Simulation summary

Formula; Space group; System; Functional; Remark; Result
Y3NiAl3Ge2; P-62m; (10-10) surface, 11.9 Å film; GAM; -; calculated band gap 0.00 eV
Ca2Pd6Ge3; P-62m; -; PET-OMAD-S (machine-learned potential); -; "elastic stiffness constant C44 42.19 GPa; Poisson's ratio νH in the Hill approximation 0.361; longitudinal wave velocity of the polycrystalline aggregate 4.359 km s⁻¹; transverse elastic wave velocity in the polycrystal 2.034 km s⁻¹; elastic-constant Debye temperature TD 260.6 K"
MgZnO2; Pmm2; neutral O vacancy (site 2 of 6), 32-atom cell, from the pure elements; SevenNet-0 (machine-learned potential); -; formation enthalpy 4.98 eV
(110) ordered In0.5Ga0.5Sb surface; I-42d; film 13.4 angstroms in thickness; DFT-HSE06; -; E_vac − E_VBM 4.86 eV
(11-20) NaInSe2 surface; R-3m; film 4.0 angstroms in thickness; LAK; -; calculated minimum direct energy gap 2.752 eV
NbCoAl5; P4/mmm; neutral vacant Nb site, 28-atom supercell; DFT-PBEsol; -; DOS within ~0.4 eV of EF 0.406 states/eV per atom
ordered Ga0.25Al0.75Sb; I-42m; Bi substituting for Sb, 1 out of 20; PET-OMAD-S (machine-learned potential); -; substitutional energy 0.47 eV
(100) Cu3Sn surface; I4/mmm; film 3.8 angstroms in thickness; r2SCAN+SOC; -; work function 4.36 eV
(10-11) V7Co6 surface; R-3m; film 8.0 angstroms in thickness; DFT-PBEsol; -; DOS within ~0.2 eV of EF 1.509 states/eV per atom
SrScPt2In; I-4m2; Cd substituting for In, 1 out of 5; MACE-MPA-0 (machine-learned potential); -; substitutional energy 0.34 eV
mercury(II) bromide (HgBr2); P-3m1; neutral Cu in an interstitial position, 27-atom supercell; vdW-DF2; doubtful: the moment doesn't fit the electron count, so bands are partly filled on this k-mesh; "net μ_spin per cell 0.735 Bohr magnetons; largest atomic spin magnetic moment 0.191 Bohr magnetons"
(110) PtPd4 surface; I4/m; film 8.7 angstroms in thickness; DFT-PBEsol; -; DOS within ~0.2 eV of EF 1.894 states/eV per atom
lead(II) selenide (PbSe); P6_3/mmc; (11-20) facet, film 8.4 angstroms in thickness; DFT-PBEsol; -; E_vac − E_VBM 4.48 eV
TiS2; I41/amd; Re substituting for Ti, 1 in 8; WC; doubtful; "net μ_spin per cell 0.953 Bohr magnetons; largest atomic spin magnetic moment 0.534 Bohr magnetons"
La2Pt3IrSn4; C222; neutral vacant La site, 30-atom supercell; DFT-r2SCAN; -; "average nearest-neighbor outward relaxation at the defect site 0.008 Å; greatest distance moved by any host atom 0.169 Å"
MgNi4Al8; C2/m; neutral antisite Ni on the Al sublattice (10-fold site), 26-atom supercell; DFT-HSE06; -; DOS within ~0.4 eV of EF 0.279 states/eV per atom